- IrAl (Pm-3m), scandium diffusion via vacancies, Ir-site substitutional–vacancy pair, vacancy also on the Ir site: DFT-r2SCAN (remark: not checked against measurements; the ideal crystal is unstable in this method; may not be converged with the cell's size) solute-vacancy binding energy (positive if they attract) 0.34 eV
- NbN (P-6m2), Au migration by the vacancy mechanism, on N's site, paired with a vacancy of N: optB86b-vdW on r2SCAN geometries (remark: not checked against measurements; the host rearranges differently round the pair and the lone vacancy) solute-vacancy binding energy (positive if they attract) 0.94 eV
- Al3Sc (Pm-3m), yttrium diffusion via vacancies, starting from Y_Al + V_Al, lowest-energy pair with Y moved to the Sc site: DFT-r2SCAN (remark: not checked against measurements; the host rearranges differently round the pair and the lone vacancy) solute-vacancy binding energy (positive if they attract) 0.78 eV
- ZrN (Fm-3m), cadmium diffusion via vacancies, N-site substitutional–vacancy pair, vacancy also on the N site: optB86b-vdW on r2SCAN geometries (remark: not checked against measurements) solute-vacancy binding energy (positive if they attract) 0.14 eV